compound & space group & theory & formation energy [eV/atom] \\
\hline
Ho$_{3}$InO$_{6}$ & R3 & optB86b-vdW & -3.23 \\
Ni$_{5}$SnSi$_{4}$ & Cmc2$_{1}$ & DFT (r2SCAN) & -0.41 \\
MoSCl & F-43m & DFT (r2SCAN) & -1.10 \\
Rb$_{2}$NaGdF$_{6}$ & I4/m & DFT (r2SCAN) & -3.53 \\
BiTaO$_{4}$ & Cmc2$_{1}$ & hybrid DFT (HSE06) & -2.24 \\
RhCu$_{2}$ & P$\bar{3}$m1 & DFT (r2SCAN) & 0.04 \\
CrSBr & F$\bar{4}$3m & r2SCAN+rVV10 & -1.04 \\
CsTh$_{2}$Se$_{6}$ & Immm & DFT (r2SCAN) & -1.71 \\
Mn$_{8}$Al$_{9}$Si$_{7}$ & P4mm & DFT (r2SCAN) & -0.28 \\
Sc$_{2}$Ir$_{2}$In & P4/mbm & DFT (r2SCAN) & -0.78 \\
OsOF$_{3}$ & Cc & DFT (r2SCAN) & -1.74 \\
Y13Ni6 & Im-3 & DFT (r2SCAN) & -0.19 \\
LaSn & Pm$\bar{3}$m & DFT (PBE) & -0.65 \\
LaPt$_{2}$Si & I4$_{1}$/amd & DFT (r2SCAN) & -1.23 \\
CsKCoO$_{3}$ & Ama2 & DFT (r2SCAN) & -1.46 \\
V$_{3}$Ni$_{3}$Pt$_{4}$Be$_{2}$ & I$\bar{4}$m2 & DFT (r2SCAN) & -0.38 \\